Simulation summary

monoclinic PbGaF7 (space group P21) by r2SCAN => K0 34 GPa